{"compound": "Cr3Fe", "space_group": "Cmcm", "system": "(001)-plane biaxial strain: -1.6%", "method": "PET-OMat-S (machine-learned potential)", "cell volume per atom [Å3/atom]": 11.2}
{"compound": "CrFeB2", "space_group": "Cmcm", "method": "PET-OMat-S (machine-learned potential)", "cell volume per atom [Å3/atom]": 8.3}
{"compound": "CoPt3Ni4", "space_group": "Imm2", "system": "(100)-plane biaxial strain: +1%", "method": "DFT-PBEsol", "cell volume per atom [Å3/atom]": 12.4}
{"compound": "Mg4GaPb5", "space_group": "P4/mmm", "method": "DFT-PBEsol", "cell volume per atom [Å3/atom]": 25.1}